At the rev-vdW-DF2//r2SCAN+rVV10 level, the reaction aniline → NHPh* + H* (by N-H scission, opening one of the surface's Si-Si bonds) on NH₂/H-terminated Si(100)-(2×1) (one of each per dimer, all NH₂ on the same side of the dimer row) (1.18 nm² surface unit cell) (remark: r2SCAN+rVV10 missed its lab check on barriers; the saddle covers only part of the step) shows an activation barrier from the adsorbed state of 1.17 eV and an ETS relative to the separated reactants of 0.54 eV.
According to rev-vdW-DF2//r2SCAN+rVV10, the reaction O-H* + P(NMe2)3 → O-P(NMe2)2* + HNMe2 (first ligand exchange) on hydroxylated α-cristobalite SiO₂(101) with 4.9 single silanols per nm² (surface cell area 1.63 nm²) (remark: r2SCAN+rVV10 missed its lab check on barriers) has an activation energy from the adsorbed state of 0.99 eV, an ETS relative to separated reactants of 0.12 eV, a reverse reaction barrier measured from an intermediate of 1.19 eV and a maximum uphill energy along the full pathway through desorption, from any state to any later one of 0.99 eV.
According to optB88-vdW//r2SCAN+rVV10, the reaction Ge-H* + SiHCl3 → Ge-Cl* + SiH2Cl2 on Si₀.₅Ge₀.₅(100)-(2×1) with the dangling bond of each dimer atom saturated by one H (1.22 nm² surface unit cell) (remark: r2SCAN+rVV10 missed its lab check on barriers; one random arrangement of the alloy) has an activation barrier from the adsorbed state of 1.21 eV and an ETS relative to the separated reactants of 0.78 eV.
At the r2SCAN+rVV10 level, the reaction O-H* + SiMe3(NMe2) → O-SiMe3* + HNMe2 (first ligand exchange) on OH-terminated α-Al₂O₃(0001) with a bridging-OH coverage of 15.3 per nm² (surface cell area 1.37 nm²) (remark: this method missed its lab check on barriers; a higher saddle may lie on the way; a lower path may exist; no saddle was found; the by-product is still bonded) shows an activation energy from the adsorbed state of 2.01 eV.
According to rev-vdW-DF2//r2SCAN+rVV10, the reaction GeH4(g) → GeH3* + H* (dissociative adsorption) at the two atoms of one dimer (bare Ge and bare Ge) on Ge(001)-(2×1):H surface, apart from the reacting sites (surface cell area 2.56 nm²) (remark: r2SCAN+rVV10 missed its lab check on barriers) has an activation energy from the adsorbed state of 0.66 eV, an ETS relative to separated reactants of 0.35 eV, a reverse barrier of 1.80 eV and an overall kinetic barrier (largest cumulative energy climb between any state and a later one) of 0.66 eV.
At the rev-vdW-DF2//r2SCAN+rVV10 level, the reaction N-H* + MoCl5 → N-MoCl4* + HCl at a full inhibitor layer of 2,2,6,6-tetramethyl-3,5-heptanedione (enol) (bound by Hthd + NH2* → C11H19O2* + NH3; 1.7 per nm²), less one molecule per cell, on amorphous Si3N4 with 4.3 NH2 and 4.3 NH per nm² (1.16 nm² cell) (remark: not checked against measurements; an unconfirmed saddle; its edge-sharing tetrahedra may be unusually reactive; one patch of a glass that a learned potential made; the adsorbed precursor is ionized, so this holds only at about one per cell; the reference layer relaxed to a lower form; the slab has a lower form) shows an activation barrier from the adsorbed state of 0.15 eV.
At the rev-vdW-DF2//r2SCAN+rVV10 level, the reaction MoOF4 → MoOF4* (between the inhibitors) at a full inhibitor layer of butanethiol (bound by BuSH → C4H9S* + ½ H2; 5.9 per nm²), less one molecule per cell, on bare Mo(110) (1.54 nm² cell) (remark: not checked against measurements; the adsorbed precursor is ionized, so this holds only at about one per cell; the inhibitors move aside, over an unknown barrier; the top may be a constrained point on the way into the layer) shows an activation barrier from the adsorbed state of 0.29 eV.
According to r2SCAN+rVV10, the reaction O-H* + Si(nPr)(OMe)3 → O-Si(nPr)(OMe)2* + MeOH (first ligand exchange) on hydroxylated (1̄11) surface of monoclinic HfO₂, bearing 2.3 terminal and 2.3 bridging OH groups per square nanometre (surface cell area 1.31 nm²) (remark: this method missed its lab check on barriers; a lower path may exist) has an activation energy from the adsorbed state of 0.70 eV, an ETS relative to separated reactants of -1.49 eV, an activation energy of the reverse reaction starting from the adsorbed products of 1.40 eV and a maximum uphill energy along the full pathway through desorption, from any state to any later one of 1.22 eV.